Computed values

We ran PBEsol on rescaled r2SCAN geometries on a free-standing 0.64 nm thick (001) film of TiSi₂ (space group Fddd) (slab of 3 atomic planes at 300 K, current flow parallel to [100], indexed with a shortest and c longest) (remark: not checked against measurements) and found that its width-normalized ballistic conductance at ΔEF = -0.2 eV is 4.84 G₀/nm, its width-normalized ballistic conductance at ΔEF = -0.1 eV is 5.08 G₀/nm, its width-normalized ballistic conductance at ΔEF = +0.1 eV is 5.53 G₀/nm and its width-normalized ballistic conductance at ΔEF = +0.2 eV is 5.62 G₀/nm. When a free-standing 3.08 nm thick (111) film of Ag (space group Fm3̄m) (13 monolayers, 300 K, transport along [12̄1]) is calculated with PBEsol + non-self-consistent spin-orbit coupling on rescaled r2SCAN geometries (remark: not checked against measurements), the width-normalized ballistic conductance at ΔEF = -0.2 eV is 32.6 G₀/nm, the width-normalized ballistic conductance at ΔEF = -0.1 eV is 33.1 G₀/nm, the width-normalized ballistic conductance at ΔEF = +0.1 eV is 33.8 G₀/nm and the width-normalized ballistic conductance at ΔEF = +0.2 eV is 33.9 G₀/nm. We ran PBEsol + non-self-consistent spin-orbit coupling on rescaled r2SCAN geometries on a free-standing 0.44 nm thick (11-20) film of WC (space group P6̄m2) (3 monolayers, 300 K, transport along [11̄00]) (remark: not checked against measurements; functionals differ widely on its moments) and found that its width-normalized ballistic conductance at ΔEF = -0.2 eV is 2.40 G₀/nm, its width-normalized ballistic conductance at ΔEF = -0.1 eV is 2.22 G₀/nm, its width-normalized ballistic conductance at ΔEF = +0.1 eV is 2.30 G₀/nm and its width-normalized ballistic conductance at ΔEF = +0.2 eV is 2.48 G₀/nm. We ran DFT (r2SCAN) on a free-standing 1.21 nm thick (110) film of Rh (space group Fm3̄m) (9 monolayers, 300 K, transport along [001]) (remark: not checked against measurements; magnetic here, unlike the bulk, perhaps spuriously; functionals differ widely on its moments) and found that its width-normalized ballistic conductance at ΔEF = -0.2 eV is 22.5 G₀/nm, its width-normalized ballistic conductance at ΔEF = -0.1 eV is 22.5 G₀/nm, its width-normalized ballistic conductance at ΔEF = +0.1 eV is 24.6 G₀/nm and its width-normalized ballistic conductance at ΔEF = +0.2 eV is 26.3 G₀/nm. When a free-standing 0.77 nm thick (100) film of Ir (space group Fm3̄m) (slab of 4 atomic layers, ordered Cl adlayer (6.7 atoms/nm²) on the top surface, 300 K, transport along [001]) is calculated with RPBE on rescaled r2SCAN geometries (remark: not checked against measurements), the conductance per unit width in the ballistic limit is 14.7 G₀/nm, the ballistic conductance per unit area is 1.47 ×10¹⁵ S/m², the ballistic conductance per unit area relative to bulk is 0.730, the conductivity relative to bulk at the same constant relaxation time is 0.421 and the ballistic conductance normalized to the clean-film value in the same crystallographic direction is 0.667. We ran RPBE on rescaled r2SCAN geometries on a free-standing 1.48 nm thick (110) film of IrAl (space group Pm3̄m) (7 monolayers, 300 K, transport along [11̄0]) (remark: not checked against measurements) and found that its conductance per unit width in the ballistic limit is 6.67 G₀/nm, its ballistic conductance per unit area is 0.344 ×10¹⁵ S/m², its ballistic conductance per unit area relative to bulk is 1.07 and its conductivity relative to bulk at the same constant relaxation time is 0.969. When a free-standing 0.47 nm thick (10-10) film of Ru (space group P6₃/mmc) (4-atomic-layer slab, Ru termination on both sides, each cut 0.78 Å above the adjacent layer, 300 K, current ∥ [0001]) is calculated with DFT (r2SCAN) (remark: not checked against measurements), the conductance per unit width in the ballistic limit is 11.7 G₀/nm, the ballistic conductance per unit area is 1.94 ×10¹⁵ S/m², the ballistic conductance per unit area relative to bulk is 1.15 and the conductivity relative to bulk at the same constant relaxation time is 0.755. When a free-standing 2.35 nm thick (110) film of Nb (space group Im3̄m) (10 monolayers, 300 K, transport along [11̄1̄]) is calculated with RPBE on rescaled r2SCAN geometries (remark: not checked against measurements), the conductance per unit width in the ballistic limit is 44.4 G₀/nm, the ballistic conductance per unit area is 1.46 ×10¹⁵ S/m², the ballistic conductance per unit area relative to bulk is 0.793 and the conductivity relative to bulk at the same constant relaxation time is 0.650. When a free-standing 1.23 nm thick (111) film of CoSi₂ (space group Fm3̄m) (atomic layers: 12, termination: Si on Co (both faces), unrelaxed first interlayer spacing: 0.77 Å, temperature: 300 K, current direction: [101̄]) is calculated with DFT (r2SCAN) (remark: not checked against measurements), the conductance per unit width in the ballistic limit is 13.5 G₀/nm, the ballistic conductance per unit area is 0.856 ×10¹⁵ S/m², the ballistic conductance per unit area relative to bulk is 1.07 and the conductivity relative to bulk at the same constant relaxation time is 0.833. We ran DFT (r2SCAN) on a free-standing 0.8 nm thick (100) film of CuAl2 (space group I4/mcm) (8 atomic layers, both faces Al-terminated and cut 1.09 Å above the next Al layer, with 3.5 F atoms/nm² adsorbed in an ordered layer on the top face, 300 K, current along [010]) (remark: not checked against measurements) and found that its width-normalized ballistic conductance at ΔEF = -0.2 eV is 7.51 G₀/nm, its width-normalized ballistic conductance at ΔEF = -0.1 eV is 7.41 G₀/nm, its width-normalized ballistic conductance at ΔEF = +0.1 eV is 7.94 G₀/nm and its width-normalized ballistic conductance at ΔEF = +0.2 eV is 7.83 G₀/nm. We ran PBEsol + non-self-consistent spin-orbit coupling on rescaled r2SCAN geometries on a free-standing 1.13 nm thick (110) film of MoSi₂ (space group I4/mmm) (5 monolayers, 300 K, transport along [11̄1̄]) (remark: not checked against measurements) and found that its conductance per unit width in the ballistic limit is 4.82 G₀/nm, its ballistic conductance per unit area is 0.331 ×10¹⁵ S/m², its ballistic conductance per unit area relative to bulk is 2.13 and its conductivity relative to bulk at the same constant relaxation time is 1.39. We ran PBEsol on rescaled r2SCAN geometries on a free-standing 1.38 nm thick (111) film of Al (space group Fm3̄m) (6 monolayers, 300 K, transport along [12̄1]) (remark: not checked against measurements) and found that its conductance per unit width in the ballistic limit is 25.5 G₀/nm, its ballistic conductance per unit area is 1.42 ×10¹⁵ S/m², its ballistic conductance per unit area relative to bulk is 0.946 and its conductivity relative to bulk at the same constant relaxation time is 0.785. When a free-standing 0.8 nm thick (0001) film of MoP (space group P6̄m2) (5 atomic layers thick, Mo-terminated top and bottom, top side covered with 5.5 ordered F adatoms per nm², current in the [112̄0] direction at 300 K) is calculated with DFT (r2SCAN) (remark: not checked against measurements), the width-normalized ballistic conductance at ΔEF = -0.2 eV is 7.76 G₀/nm, the width-normalized ballistic conductance at ΔEF = -0.1 eV is 6.85 G₀/nm, the width-normalized ballistic conductance at ΔEF = +0.1 eV is 4.60 G₀/nm and the width-normalized ballistic conductance at ΔEF = +0.2 eV is 4.30 G₀/nm. When a free-standing 1.12 nm thick (110) film of Mo (space group Im3̄m) (slab of 5 atomic layers, ordered F adlayer (7.1 atoms/nm²) on the top surface, 300 K, transport along [001]) is calculated with RPBE on rescaled r2SCAN geometries (remark: not checked against measurements), the width-normalized ballistic conductance at ΔEF = -0.2 eV is 15.4 G₀/nm, the width-normalized ballistic conductance at ΔEF = -0.1 eV is 15.3 G₀/nm, the width-normalized ballistic conductance at ΔEF = +0.1 eV is 15.2 G₀/nm and the width-normalized ballistic conductance at ΔEF = +0.2 eV is 15.5 G₀/nm. We ran PBEsol on rescaled r2SCAN geometries on a free-standing 1.18 nm thick (001) film of NbAs (space group I41md) (8 atomic layers, unlike faces with the top one Nb-terminated, with 8.3 N atoms/nm² adsorbed in an ordered layer on the top face, 300 K, current along the more conductive in-plane <100> axis) (remark: not checked against measurements) and found that its conductance per unit width in the ballistic limit is 6.98 G₀/nm, its ballistic conductance per unit area is 0.463 ×10¹⁵ S/m², its ballistic conductance per unit area relative to bulk is 8.52, its conductivity relative to bulk at the same constant relaxation time is 6.29 and its ballistic conductance normalized to the clean-film value in the same crystallographic direction is 1.13. We ran DFT (r2SCAN) on a free-standing 0.18 nm thick (010) film of PtSi (space group Pnma) (1 atomic layer, 300 K, current along [100]) (remark: not checked against measurements; as cut, the layer is separate chains rather than a bonded sheet; partly reconstructed from the ideal cut; very sensitive to the Fermi level) and found that its conductance per unit width in the ballistic limit is 0.370 G₀/nm, its ballistic conductance per unit area is 0.159 ×10¹⁵ S/m², its ballistic conductance per unit area relative to bulk is 0.347 and its conductivity relative to bulk at the same constant relaxation time is 0.107.